Relaxed structures from a DFT study of Sb substituting for Si at the coincidence interface of Pnma NiSi(010) with Ta-terminated WC-type TaN(0001)

They can include metastable forms and reference structures, such as a clean host or a free molecule. Learned potentials proposed many of the starting structures, and made any amorphous part.

A slab (N57Ni72SbSi71Ta76), relaxed in r2SCAN with the first 58 atoms held:
277
Lattice="5.1101 5.5699 0 -15.3303 11.1397 0 0 0 34.4" pbc="T T F"
N -0.074 0.085 13.691
N -1.903 2.437 13.698
N 1.021 2.714 13.693
N -3.801 4.75 13.738
N -0.84 5.051 13.725
N 2.139 5.364 13.677
N 0.242 7.666 13.691
N -10.554 9.184 13.733
N -7.588 9.476 13.725
N -4.634 9.766 13.745
N -12.416 11.509 13.699
N -9.488 11.824 13.68
N -6.497 12.125 13.7
N -11.359 14.149 13.678
N -8.415 14.457 13.674
N -8.675 6.841 13.757
N -5.695 7.109 13.754
N -2.747 7.384 13.77
N -1.7 10.045 13.775
Ta 0.819 4.392 15.137
Ta 1.862 7.042 15.098
Ta -7.904 11.197 15.1
Ta -12.706 13.131 15.128
Ta -9.766 13.466 15.105
Ta -6.839 13.784 15.136
Ta -0.34 1.745 15.156
Ta -2.147 4.115 15.248
Ta 3.726 4.629 15.182
Ta -7.13 6.185 15.24
Ta -4.139 6.348 15.224
Ta -1.116 6.737 15.195
Ta -8.928 8.512 15.241
Ta -5.986 8.781 15.188
Ta -3.072 9.076 15.245
Ta -0.087 9.301 15.15
Ta -13.846 10.562 15.159
Ta -10.824 10.837 15.226
Ta -4.951 11.445 15.183
Si 2.403 5.701 17.246
Ni -6.505 12.171 17.19
Ni 1.123 1.718 17.268
Si -0.159 3.743 17.339
Ni 0.737 7.537 17.307
Si -10.601 8.76 17.346
Si -7.922 10.109 17.319
Si -12.514 11.301 17.301
Si -9.82 14.911 17.269
Ni -1.857 2.303 17.388
Si -2.525 5.937 17.367
Si -5.017 9.732 17.426
Si -2.6 10.581 17.409
Ni -8.991 12.522 17.361
Ni -11.563 13.456 17.361
Si -5.064 4.278 17.529
Ni -9.11 6.964 17.486
Ni -4.237 7.472 17.526
Ni -6.747 7.99 17.485
Ni -1.676 8.162 17.463
Ta -0.316 1.745 6.504
Ta -5.16 3.797 6.535
Ta -2.202 4.093 6.522
Ta 0.758 4.384 6.508
Ta 3.72 4.674 6.5
Ta -7.036 6.135 6.544
Ta -4.082 6.433 6.542
Ta -1.127 6.73 6.529
Ta 1.832 7.024 6.513
Ta -8.913 8.476 6.53
Ta -5.958 8.771 6.54
Ta -3.004 9.069 6.545
Ta -13.757 10.533 6.501
Ta -10.796 10.822 6.51
Ta -7.837 11.113 6.519
Ta -4.879 11.408 6.535
Ta -12.684 13.173 6.5
Ta -9.722 13.462 6.502
Ta -6.76 13.753 6.514
N -0.048 0.083 7.969
N -1.934 2.432 7.981
N 1.026 2.723 7.971
N -3.819 4.775 8.005
N -0.861 5.069 7.99
N 2.1 5.362 7.974
N -8.652 6.82 8.007
N -5.698 7.114 8.014
N -2.743 7.411 8.011
N 0.214 7.707 7.996
N -10.532 9.165 7.986
N -7.575 9.456 7.999
N -4.619 9.752 8.011
N -1.666 10.049 8.014
N -12.418 11.512 7.971
N -9.457 11.803 7.977
N -6.498 12.096 7.99
N -11.344 14.152 7.967
N -8.382 14.444 7.972
Ta -0.329 1.746 9.38
Ta -5.173 3.797 9.415
Ta -2.213 4.091 9.402
Ta 0.746 4.385 9.385
Ta 3.706 4.677 9.376
Ta -7.054 6.139 9.427
Ta -4.097 6.434 9.424
Ta -1.139 6.728 9.409
Ta 1.822 7.023 9.388
Ta -8.934 8.484 9.41
Ta -5.976 8.777 9.421
Ta -3.02 9.071 9.428
Ta -13.776 10.539 9.378
Ta -10.817 10.83 9.388
Ta -7.857 11.123 9.395
Ta -4.899 11.416 9.414
Ta -12.7 13.177 9.376
Ta -9.741 13.469 9.377
Ta -6.781 13.762 9.391
N -0.054 0.083 10.825
N -1.933 2.433 10.835
N 1.022 2.723 10.825
N 2.1 5.359 10.825
N -10.543 9.173 10.845
N -12.426 11.514 10.828
N -9.471 11.806 10.831
N -6.507 12.104 10.843
N -11.352 14.155 10.82
N -8.392 14.45 10.824
N -3.82 4.771 10.867
N -0.863 5.066 10.851
N -8.66 6.827 10.871
N -5.705 7.114 10.878
N -2.748 7.409 10.877
N 0.211 7.704 10.851
N -7.586 9.46 10.856
N -4.626 9.754 10.873
N -1.673 10.047 10.882
Ta -0.326 1.746 12.269
Ta -5.168 3.787 12.303
Ta -2.205 4.087 12.304
Ta 0.755 4.381 12.273
Ta 3.706 4.676 12.267
Ta -7.055 6.138 12.331
Ta -4.093 6.426 12.326
Ta -1.135 6.72 12.303
Ta 1.833 7.02 12.264
Ta -8.935 8.492 12.311
Ta -5.978 8.777 12.313
Ta -3.019 9.066 12.332
Ta -13.778 10.54 12.27
Ta -10.822 10.831 12.289
Ta -7.861 11.127 12.272
Ta -4.901 11.421 12.306
Ta -12.703 13.176 12.261
Ta -9.748 13.473 12.254
Ta -6.784 13.772 12.279
Si -0.545 1.05 18.801
Ni 3.732 4.472 18.8
Si 2.025 2.976 18.872
Ni -14.123 10.653 18.909
Si -7.917 13.855 18.859
Si -3.303 3.029 19.013
Ni -1.589 4.532 19.005
Ni 0.964 5.108 18.954
Si -0.671 6.731 18.991
Ni -11.548 10.014 19.029
Si -10.632 12.147 18.974
Ni -4.059 5.283 19.21
Si -5.768 6.78 19.167
Si -8.231 8.353 19.191
Si -3.169 8.534 19.221
Ni -6.531 10.005 19.184
Si -5.615 12.193 19.241
Ni -1.458 10.087 19.288
Ni -8.995 10.613 19.262
Ni -3.974 10.693 19.324
Ni 1.041 1.653 20.532
Ni -1.58 2.322 20.513
Si 2.673 5.696 20.504
Ni -11.696 13.504 20.532
Si -9.998 14.994 20.543
Si 0.099 3.823 20.597
Si -12.566 11.315 20.607
Ni 0.973 7.247 20.677
Ni -9.119 12.819 20.679
Si -2.419 5.772 20.779
Ni -1.554 7.946 20.813
Si -10.056 9.385 20.781
Si -7.448 11.272 20.85
Ni -6.619 13.473 20.82
Si -4.969 3.893 20.852
Si -7.49 5.757 20.938
Ni -9.188 7.225 20.939
Ni -4.112 7.266 20.905
Si -4.984 9.449 20.928
Ni -6.646 7.926 20.955
Si -0.569 1.037 22.147
Si 1.992 2.926 22.195
Ni 3.674 4.439 22.18
Ni 1.095 5.105 22.242
Ni -14.197 10.722 22.244
Si -3.121 2.932 22.311
Ni -1.44 4.444 22.347
Si -10.789 12.267 22.279
Si -8.248 14.128 22.348
Si -0.604 6.626 22.395
Ni -11.667 10.063 22.361
Ni -9.118 10.727 22.396
Ni -3.985 5.133 22.52
Si -5.695 12.207 22.538
Si -5.674 6.651 22.607
Si -8.23 8.538 22.575
Si -3.118 8.519 22.551
Ni -6.543 10.032 22.603
Ni -1.443 10.032 22.565
Ni -3.994 10.698 22.61
Ni -1.438 2.27 23.799
Ni 1.039 1.691 23.901
Si 2.691 5.61 23.898
Ni 1.016 7.154 23.915
Ni -11.788 13.54 23.917
Si -10.098 15.067 23.931
Si 0.18 3.857 23.966
Si -12.589 11.352 23.986
Ni -9.228 12.887 23.989
Si -2.343 5.713 24.138
Si -10.133 9.491 24.072
Ni -6.681 13.55 24.104
Si -4.959 3.901 24.191
Ni -4.028 7.236 24.225
Ni -9.216 7.252 24.192
Ni -1.469 7.902 24.174
Si -7.578 11.358 24.155
Si -7.501 5.702 24.318
Ni -6.634 7.9 24.292
Si -4.957 9.429 24.301
Si -0.614 0.974 25.472
Ni -14.187 10.757 25.549
Ni 3.611 4.407 25.601
Ni 1.164 5.028 25.64
Sb -2.89 2.745 25.708
Ni -9.201 10.777 25.681
Si -10.746 12.47 25.656
Si -8.3 14.21 25.67
Si 1.91 2.773 25.784
Ni -1.273 4.561 25.76
Si -0.38 6.65 25.845
Si -3.014 8.554 25.838
Si -8.371 8.669 25.778
Ni -6.64 10.101 25.823
Ni -11.708 10.208 25.78
Si -5.784 12.267 25.796
Ni -3.915 5.091 25.936
Si -5.605 6.59 25.938
Ni -4.055 10.752 25.931
Ni -1.299 10.014 25.994
Ni -6.773 7.99 27.198
Ni 0.681 1.361 27.291
Ni -9.342 7.419 27.325
Si -12.577 11.662 27.348
Ni -6.87 13.576 27.32
Ni -11.614 13.807 27.346
Ni -3.976 7.269 27.355
Ni -1.344 7.831 27.436
Si 0.084 3.626 27.502
Si -2.256 5.809 27.536
Si -7.58 6 27.543
Ni 1.366 6.985 27.524
Si -10.2 9.474 27.492
Si -10.345 15.862 27.517
Si -5.078 9.284 27.597
Si -8.016 11.515 27.576
Si -4.709 3.616 27.706
Si 2.324 4.768 27.661
Ni -10.303 11.689 27.764
Ni -2.944 9.518 27.924
Ni -5.873 11.294 27.876
Si -9.238 13.721 27.893
Si -1.492 1.437 27.993
Ni -2.327 3.626 27.976

A slab (N57Ni72SbSi71Ta76), relaxed in r2SCAN with the first 58 atoms held:
277
Lattice="5.1101 5.5699 0 -15.3303 11.1397 0 0 0 34.4" pbc="T T F"
N -0.074 0.085 13.691
N -1.903 2.437 13.698
N 1.021 2.714 13.693
N -3.801 4.75 13.738
N -0.84 5.051 13.725
N 2.139 5.364 13.677
N 0.242 7.666 13.691
N -10.554 9.184 13.733
N -7.588 9.476 13.725
N -4.634 9.766 13.745
N -12.416 11.509 13.699
N -9.488 11.824 13.68
N -6.497 12.125 13.7
N -11.359 14.149 13.678
N -8.415 14.457 13.674
N -8.675 6.841 13.757
N -5.695 7.109 13.754
N -2.747 7.384 13.77
N -1.7 10.045 13.775
Ta 0.819 4.392 15.137
Ta 1.862 7.042 15.098
Ta -7.904 11.197 15.1
Ta -12.706 13.131 15.128
Ta -9.766 13.466 15.105
Ta -6.839 13.784 15.136
Ta -0.34 1.745 15.156
Ta -2.147 4.115 15.248
Ta 3.726 4.629 15.182
Ta -7.13 6.185 15.24
Ta -4.139 6.348 15.224
Ta -1.116 6.737 15.195
Ta -8.928 8.512 15.241
Ta -5.986 8.781 15.188
Ta -3.072 9.076 15.245
Ta -0.087 9.301 15.15
Ta -13.846 10.562 15.159
Ta -10.824 10.837 15.226
Ta -4.951 11.445 15.183
Si 2.403 5.701 17.246
Ni -6.505 12.171 17.19
Ni 1.123 1.718 17.268
Si -0.159 3.743 17.339
Ni 0.737 7.537 17.307
Si -10.601 8.76 17.346
Si -7.922 10.109 17.319
Si -12.514 11.301 17.301
Si -9.82 14.911 17.269
Ni -1.857 2.303 17.388
Si -2.525 5.937 17.367
Si -5.017 9.732 17.426
Si -2.6 10.581 17.409
Ni -8.991 12.522 17.361
Ni -11.563 13.456 17.361
Si -5.064 4.278 17.529
Ni -9.11 6.964 17.486
Ni -4.237 7.472 17.526
Ni -6.747 7.99 17.485
Ni -1.676 8.162 17.463
Ta -0.317 1.745 6.504
Ta -5.16 3.797 6.535
Ta -2.203 4.093 6.522
Ta 0.757 4.385 6.508
Ta 3.72 4.674 6.5
Ta -7.036 6.136 6.544
Ta -4.082 6.434 6.542
Ta -1.127 6.73 6.529
Ta 1.832 7.024 6.513
Ta -8.913 8.476 6.529
Ta -5.958 8.771 6.54
Ta -3.004 9.069 6.544
Ta -13.758 10.533 6.501
Ta -10.796 10.822 6.509
Ta -7.837 11.114 6.519
Ta -4.88 11.408 6.534
Ta -12.685 13.173 6.5
Ta -9.722 13.462 6.502
Ta -6.761 13.753 6.514
N -0.049 0.083 7.969
N -1.935 2.432 7.981
N 1.026 2.723 7.971
N -3.819 4.775 8.005
N -0.861 5.069 7.99
N 2.1 5.362 7.974
N -8.652 6.82 8.007
N -5.698 7.114 8.014
N -2.743 7.412 8.011
N 0.214 7.707 7.996
N -10.532 9.165 7.986
N -7.575 9.456 7.999
N -4.619 9.752 8.011
N -1.666 10.049 8.014
N -12.418 11.513 7.971
N -9.458 11.803 7.977
N -6.498 12.096 7.99
N -11.344 14.153 7.967
N -8.382 14.444 7.972
Ta -0.329 1.746 9.38
Ta -5.173 3.797 9.415
Ta -2.214 4.091 9.402
Ta 0.746 4.385 9.385
Ta 3.705 4.677 9.376
Ta -7.054 6.139 9.427
Ta -4.097 6.434 9.424
Ta -1.139 6.729 9.409
Ta 1.821 7.023 9.388
Ta -8.934 8.484 9.41
Ta -5.976 8.777 9.42
Ta -3.021 9.071 9.427
Ta -13.776 10.539 9.378
Ta -10.817 10.83 9.387
Ta -7.858 11.123 9.395
Ta -4.899 11.416 9.414
Ta -12.701 13.177 9.376
Ta -9.742 13.469 9.376
Ta -6.782 13.762 9.39
N -0.055 0.083 10.825
N -1.933 2.433 10.835
N 1.021 2.723 10.825
N 2.099 5.359 10.825
N -10.544 9.173 10.845
N -12.426 11.514 10.828
N -9.472 11.806 10.831
N -6.507 12.104 10.843
N -11.352 14.155 10.82
N -8.393 14.45 10.824
N -3.821 4.771 10.867
N -0.863 5.066 10.851
N -8.66 6.827 10.871
N -5.705 7.114 10.878
N -2.748 7.409 10.877
N 0.211 7.704 10.851
N -7.586 9.46 10.856
N -4.627 9.754 10.873
N -1.673 10.048 10.881
Ta -0.326 1.746 12.269
Ta -5.168 3.787 12.303
Ta -2.205 4.087 12.304
Ta 0.755 4.381 12.273
Ta 3.706 4.676 12.267
Ta -7.055 6.138 12.331
Ta -4.093 6.426 12.326
Ta -1.135 6.72 12.303
Ta 1.833 7.02 12.264
Ta -8.935 8.492 12.311
Ta -5.978 8.777 12.313
Ta -3.019 9.066 12.332
Ta -13.778 10.54 12.27
Ta -10.822 10.831 12.289
Ta -7.861 11.127 12.272
Ta -4.901 11.421 12.305
Ta -12.703 13.177 12.261
Ta -9.748 13.473 12.253
Ta -6.784 13.772 12.279
Si -0.548 1.057 18.809
Ni 3.725 4.476 18.805
Si 2.018 2.974 18.878
Ni -14.132 10.656 18.911
Si -7.934 13.861 18.862
Si -3.296 3.023 19.015
Ni -1.585 4.532 19.007
Ni 0.968 5.109 18.957
Si -0.665 6.734 18.996
Ni -11.559 10.013 19.027
Si -10.64 12.147 18.975
Ni -4.051 5.275 19.215
Si -5.765 6.767 19.158
Si -8.237 8.352 19.187
Si -3.154 8.529 19.221
Ni -6.535 10.001 19.182
Si -5.619 12.185 19.24
Ni -1.451 10.079 19.286
Ni -9.004 10.611 19.261
Ni -3.972 10.687 19.324
Ni -1.575 2.326 20.53
Si 2.676 5.7 20.516
Ni -11.707 13.507 20.535
Ni 1.028 1.658 20.55
Si 0.106 3.831 20.607
Si -12.584 11.314 20.609
Si -10.013 15.003 20.551
Ni 0.985 7.246 20.688
Ni -9.134 12.822 20.677
Si -2.4 5.775 20.78
Ni -1.54 7.941 20.827
Si -10.071 9.373 20.766
Si -7.459 11.271 20.845
Ni -6.632 13.468 20.813
Si -4.959 3.883 20.851
Si -7.483 5.745 20.937
Ni -9.19 7.215 20.927
Ni -4.104 7.26 20.892
Ni -6.648 7.917 20.936
Si -4.986 9.436 20.918
Si -0.591 1.071 22.203
Si 1.994 2.922 22.212
Ni 3.664 4.454 22.2
Si -3.11 2.922 22.337
Ni -1.432 4.445 22.343
Ni 1.107 5.111 22.272
Ni -14.22 10.728 22.255
Si -10.812 12.259 22.273
Si -8.262 14.131 22.342
Si -0.557 6.645 22.426
Ni -11.678 10.055 22.355
Ni -9.142 10.721 22.368
Ni -3.979 5.128 22.5
Si -3.107 8.519 22.54
Si -5.702 12.198 22.525
Si -5.664 6.645 22.584
Si -8.238 8.533 22.551
Ni -6.553 10.022 22.59
Ni -1.42 10.021 22.572
Ni -3.993 10.692 22.583
Ni 1.023 1.675 23.91
Ni -1.497 2.311 23.913
Si 2.701 5.635 23.934
Ni -11.789 13.523 23.93
Si -10.112 15.062 23.932
Si 0.185 3.832 23.962
Ni 1.076 7.207 24.025
Si -12.596 11.34 23.985
Ni -9.251 12.882 23.974
Si -2.335 5.715 24.098
Si -10.132 9.451 24.052
Si -7.63 11.354 24.097
Ni -6.701 13.531 24.097
Si -4.898 3.86 24.205
Ni -9.223 7.248 24.152
Ni -4.02 7.226 24.198
Ni -1.46 7.909 24.177
Si -7.487 5.721 24.266
Ni -6.63 7.891 24.257
Si -4.949 9.411 24.259
Si -0.646 0.988 25.509
Ni -14.199 10.749 25.543
Si -2.924 2.865 25.623
Ni 3.615 4.387 25.616
Ni -1.312 4.462 25.649
Ni 1.158 5.014 25.631
Ni -6.686 10.078 25.65
Ni -9.215 10.703 25.667
Si -10.731 12.421 25.655
Si -8.314 14.192 25.672
Si 1.93 2.754 25.784
Si -0.411 6.613 25.819
Si -8.345 8.567 25.816
Si -3.074 8.594 25.807
Ni -11.712 10.166 25.766
Ni -4.009 10.779 25.81
Si -5.799 12.192 25.76
Ni -3.884 5.069 25.884
Si -5.561 6.627 25.904
Ni -1.324 10.059 25.978
Ni 1.437 7.053 27.24
Ni -6.58 8.091 27.236
Ni 0.713 1.343 27.302
Ni -9.405 7.296 27.311
Ni -1.445 7.888 27.324
Si -12.553 11.619 27.346
Ni -6.89 13.462 27.296
Ni -11.577 13.749 27.338
Si 0.075 3.622 27.427
Si -2.257 5.822 27.448
Si -7.537 6.08 27.398
Ni -3.983 7.293 27.372
Si -4.713 3.554 27.465
Si -10.217 9.372 27.46
Si -7.913 11.353 27.491
Si -10.304 15.808 27.502
Si 2.322 4.808 27.638
Ni -2.4 3.62 27.73
Ni -10.271 11.594 27.747
Ni -3.147 9.633 27.827
Ni -5.777 10.877 27.783
Si -1.493 1.497 27.86
Si -9.208 13.608 27.879
Sb -5.103 8.881 29.087

A slab (N57Ni72SbSi71Ta76), relaxed in r2SCAN with the first 58 atoms held:
277
Lattice="5.1101 5.5699 0 -15.3303 11.1397 0 0 0 34.4" pbc="T T F"
N -0.074 0.085 13.691
N -1.903 2.437 13.698
N 1.021 2.714 13.693
N -3.801 4.75 13.738
N -0.84 5.051 13.725
N 2.139 5.364 13.677
N 0.242 7.666 13.691
N -10.554 9.184 13.733
N -7.588 9.476 13.725
N -4.634 9.766 13.745
N -12.416 11.509 13.699
N -9.488 11.824 13.68
N -6.497 12.125 13.7
N -11.359 14.149 13.678
N -8.415 14.457 13.674
N -8.675 6.841 13.757
N -5.695 7.109 13.754
N -2.747 7.384 13.77
N -1.7 10.045 13.775
Ta 0.819 4.392 15.137
Ta 1.862 7.042 15.098
Ta -7.904 11.197 15.1
Ta -12.706 13.131 15.128
Ta -9.766 13.466 15.105
Ta -6.839 13.784 15.136
Ta -0.34 1.745 15.156
Ta -2.147 4.115 15.248
Ta 3.726 4.629 15.182
Ta -7.13 6.185 15.24
Ta -4.139 6.348 15.224
Ta -1.116 6.737 15.195
Ta -8.928 8.512 15.241
Ta -5.986 8.781 15.188
Ta -3.072 9.076 15.245
Ta -0.087 9.301 15.15
Ta -13.846 10.562 15.159
Ta -10.824 10.837 15.226
Ta -4.951 11.445 15.183
Si 2.403 5.701 17.246
Ni -6.505 12.171 17.19
Ni 1.123 1.718 17.268
Si -0.159 3.743 17.339
Ni 0.737 7.537 17.307
Si -10.601 8.76 17.346
Si -7.922 10.109 17.319
Si -12.514 11.301 17.301
Si -9.82 14.911 17.269
Ni -1.857 2.303 17.388
Si -2.525 5.937 17.367
Si -5.017 9.732 17.426
Si -2.6 10.581 17.409
Ni -8.991 12.522 17.361
Ni -11.563 13.456 17.361
Si -5.064 4.278 17.529
Ni -9.11 6.964 17.486
Ni -4.237 7.472 17.526
Ni -6.747 7.99 17.485
Ni -1.676 8.162 17.463
Ta -0.317 1.745 6.503
Ta -5.16 3.797 6.535
Ta -2.203 4.093 6.522
Ta 0.757 4.384 6.508
Ta 3.72 4.674 6.5
Ta -7.036 6.135 6.544
Ta -4.082 6.433 6.541
Ta -1.127 6.73 6.529
Ta 1.832 7.024 6.512
Ta -8.913 8.476 6.529
Ta -5.958 8.771 6.539
Ta -3.004 9.069 6.544
Ta -13.758 10.533 6.501
Ta -10.796 10.822 6.509
Ta -7.837 11.113 6.519
Ta -4.88 11.408 6.534
Ta -12.684 13.173 6.499
Ta -9.722 13.462 6.502
Ta -6.761 13.753 6.513
N -0.048 0.083 7.968
N -1.935 2.432 7.981
N 1.026 2.723 7.971
N -3.819 4.775 8.004
N -0.861 5.069 7.99
N 2.1 5.362 7.974
N -8.652 6.82 8.007
N -5.698 7.114 8.014
N -2.743 7.412 8.011
N 0.214 7.707 7.996
N -10.532 9.165 7.985
N -7.575 9.456 7.998
N -4.619 9.752 8.011
N -1.666 10.048 8.014
N -12.418 11.513 7.97
N -9.458 11.803 7.977
N -6.498 12.096 7.99
N -11.344 14.153 7.966
N -8.382 14.444 7.972
Ta -0.329 1.746 9.38
Ta -5.173 3.797 9.414
Ta -2.214 4.091 9.402
Ta 0.746 4.385 9.384
Ta 3.705 4.677 9.375
Ta -7.054 6.139 9.427
Ta -4.097 6.434 9.424
Ta -1.139 6.729 9.409
Ta 1.821 7.023 9.387
Ta -8.934 8.484 9.41
Ta -5.976 8.777 9.42
Ta -3.021 9.071 9.427
Ta -13.776 10.539 9.377
Ta -10.817 10.83 9.387
Ta -7.858 11.123 9.395
Ta -4.899 11.416 9.414
Ta -12.701 13.177 9.375
Ta -9.741 13.469 9.376
Ta -6.782 13.762 9.39
N -0.055 0.083 10.824
N -1.933 2.433 10.835
N 1.021 2.723 10.824
N 2.099 5.359 10.825
N -10.543 9.173 10.845
N -12.426 11.514 10.828
N -9.472 11.806 10.83
N -6.507 12.104 10.843
N -11.352 14.155 10.82
N -8.392 14.45 10.824
N -3.821 4.771 10.866
N -0.863 5.066 10.85
N -8.66 6.827 10.87
N -5.705 7.114 10.878
N -2.748 7.409 10.876
N 0.211 7.704 10.85
N -7.586 9.46 10.856
N -4.627 9.754 10.872
N -1.673 10.047 10.881
Ta -0.326 1.746 12.268
Ta -5.168 3.787 12.303
Ta -2.205 4.087 12.304
Ta 0.755 4.381 12.273
Ta 3.706 4.676 12.266
Ta -7.055 6.138 12.331
Ta -4.093 6.426 12.326
Ta -1.135 6.72 12.303
Ta 1.833 7.02 12.264
Ta -8.935 8.492 12.311
Ta -5.978 8.777 12.313
Ta -3.019 9.066 12.332
Ta -13.778 10.54 12.269
Ta -10.822 10.831 12.288
Ta -7.861 11.127 12.272
Ta -4.901 11.421 12.305
Ta -12.703 13.176 12.261
Ta -9.748 13.473 12.253
Ta -6.784 13.772 12.279
Si -0.547 1.057 18.81
Ni 3.728 4.476 18.803
Si 2.021 2.974 18.876
Ni -14.128 10.658 18.909
Si -7.92 13.859 18.856
Si -3.297 3.025 19.014
Ni -1.587 4.532 19.01
Ni 0.967 5.108 18.959
Si -0.668 6.732 18.995
Ni -11.552 10.016 19.029
Si -10.636 12.149 18.975
Ni -4.056 5.277 19.216
Si -5.768 6.774 19.163
Si -8.232 8.352 19.189
Si -3.159 8.53 19.223
Ni -6.533 10.002 19.184
Si -5.615 12.19 19.239
Ni -1.455 10.081 19.287
Ni -8.999 10.614 19.258
Ni -3.972 10.69 19.324
Ni 1.033 1.658 20.546
Ni -1.58 2.326 20.532
Si 2.678 5.702 20.511
Ni -11.697 13.509 20.534
Si -10.004 15.005 20.547
Si 0.101 3.829 20.606
Si -12.575 11.318 20.608
Ni 0.979 7.245 20.681
Ni -9.123 12.825 20.674
Si -4.966 3.879 20.846
Si -2.407 5.775 20.785
Ni -1.546 7.938 20.827
Si -10.057 9.382 20.776
Si -7.452 11.277 20.841
Ni -6.623 13.476 20.814
Si -7.486 5.747 20.94
Ni -9.188 7.22 20.934
Ni -4.109 7.265 20.897
Ni -6.647 7.921 20.947
Si -4.985 9.441 20.92
Si -0.589 1.071 22.197
Si 1.999 2.927 22.201
Ni 3.671 4.454 22.191
Ni -14.212 10.732 22.247
Si -3.125 2.922 22.337
Ni 1.108 5.113 22.26
Si -10.789 12.263 22.274
Si -8.253 14.134 22.342
Ni -1.443 4.441 22.35
Si -0.56 6.638 22.423
Ni -11.667 10.06 22.353
Ni -9.118 10.726 22.389
Ni -3.991 5.127 22.489
Si -3.113 8.516 22.547
Si -5.699 12.206 22.527
Si -5.677 6.642 22.594
Si -8.234 8.538 22.563
Ni -6.549 10.033 22.587
Ni -1.428 10.022 22.573
Ni -3.998 10.694 22.597
Ni 1.03 1.676 23.89
Ni -1.505 2.312 23.908
Si 0.191 3.82 23.937
Si 2.713 5.641 23.92
Ni -11.779 13.532 23.914
Si -10.097 15.066 23.925
Ni 1.078 7.2 24.027
Si -12.586 11.35 23.976
Ni -9.226 12.887 23.985
Si -2.374 5.707 24.102
Si -10.131 9.488 24.064
Si -7.579 11.356 24.146
Ni -6.683 13.548 24.095
Si -4.888 3.852 24.207
Ni -4.045 7.223 24.206
Ni -9.22 7.251 24.178
Ni -1.46 7.896 24.16
Si -7.512 5.706 24.287
Ni -6.641 7.897 24.276
Si -4.968 9.425 24.278
Si -0.631 0.999 25.491
Ni -14.19 10.762 25.531
Si -2.959 2.864 25.648
Ni -1.319 4.433 25.604
Ni 3.629 4.402 25.597
Ni 1.171 4.989 25.606
Ni -9.197 10.772 25.675
Si -10.738 12.461 25.654
Si -8.299 14.211 25.67
Si 1.942 2.754 25.762
Si -0.384 6.579 25.767
Si -3.038 8.555 25.789
Si -8.369 8.663 25.768
Ni -6.637 10.094 25.81
Ni -11.705 10.199 25.764
Si -5.787 12.26 25.784
Ni -3.888 5.03 25.923
Si -5.605 6.551 25.903
Ni -1.333 10.008 25.899
Ni -4.061 10.742 25.913
Ni 1.405 7.036 27.237
Ni -6.755 7.971 27.164
Ni 0.73 1.358 27.285
Ni -3.962 7.227 27.293
Ni -9.344 7.415 27.309
Ni -1.409 7.746 27.313
Ni -6.859 13.565 27.314
Ni -11.594 13.801 27.342
Si 0.097 3.612 27.399
Si -2.217 5.732 27.398
Si -12.546 11.643 27.353
Si -7.591 5.991 27.502
Si -10.2 9.471 27.491
Si -10.317 15.855 27.495
Si 2.328 4.785 27.625
Si -5.052 9.254 27.568
Si -7.999 11.501 27.564
Ni -2.241 3.529 27.736
Ni -10.282 11.685 27.767
Si -1.494 1.376 27.866
Ni -2.912 9.495 27.894
Ni -5.855 11.269 27.861
Si -9.217 13.709 27.895
Sb -4.803 3.719 28.125
